First-principles data

The band of the bend of OH bonded to Si (the highest in wavenumber of 3 such; one mode per cell) at the reacting site before the step Hf-O-H* + ZrCl4 → Hf-O-ZrCl3* + HCl (earlier: HfCl4 binds at O-H and loses Cl as HCl, then H2O replaces the grafted group's Cl with OH, releasing HCl (three times)) on hydroxylated α-cristobalite SiO2(101) (single silanols, 4.9 OH/nm²) (1.6 nm² cell) was studied in r²SCAN+rVV10 (remark: such values missed their lab check in r2SCAN+rVV10), where its harmonic wavenumber equals 1088 cm-1 and its harmonic wavenumber with D in place of H equals 808 cm-1.

Within GGA-PBEsol, the band of the Si-H stretch of SiH bonded to three Si (3 modes per cell) at the reacting site before the step Cl* + H* → HCl(g) (at two bonded surface atoms (Si-Cl and Si-H)) on otherwise H-covered Si(110) (1.3 nm² cell) is found to have a harmonic wavenumber (intensity-weighted mean) of 2098 cm-1.

Within RPBE at r²SCAN's lattice, Si-site Ti complexed with H at an interstitial site (Ti_Si–H_i) in β-Si3N4 (charge -1, Cs symmetry, local vibrational mode: the highest of 8, mainly a stretch of Ti-H) is found to have a harmonic wavenumber of 1698 cm-1.